DFT results

| Compound | Space group | Case | Theory | Remark | Result |
|---|---|---|---|---|---|
| TiNbIr2Co2 | Amm2 | - | SevenNet-0 (machine-learned potential) | - | energy of mixing from NbIrCo and TiIrCo in the P63/mmc structure -1.372 meV/atom |
| HfSnPtS6 | - | Bi replacing Pt in a sheet, 1 in every 4 substituted | WC | doubtful | net spin moment of the cell 0.500 μB; largest spin moment on one atom 0.048 μB |
| Sc4PS4 | I4/m | neutral Sc vacancy defect, 36-atom host supercell, chemical potentials taken from the elemental phases | r²SCAN+rVV10 | - | formation energy 3.85 eV |
| Sc3CoCu2 | Cmmm | W replacing Sc (8-fold site), doped with 16.7% tungsten | MN15-L | - | density of states within about 0.4 eV of the Fermi level 0.601 states/eV per atom; spin polarisation near the Fermi level -15.55 %; net spin moment of the cell 0.973 μB; largest spin moment on one atom 1.688 μB |
| MgSn2 | R32 | Mn substituting for Mg, 1 in 8 | r²SCAN | doubtful: it includes the strain energy of another functional's geometry | substitution energy 0.49 eV |
| SrAuAg(11-20) slab | P-6m2 | 9.4 Å thick film | LDA | - | density of states within about 0.2 eV of the Fermi level 0.354 states/eV per atom |
| La2H2Cl3I | P3m1 | neutral La interstitial, 32-atom simulation cell | r²SCAN+rVV10 | - | net spin moment of the cell 3 μB; largest spin moment on one atom 0.348 μB |
| Ti3Al7(110) slab | C2/m | 15.0 Å thick film | EAM (force field) | - | surface energy 1.14 J/m² |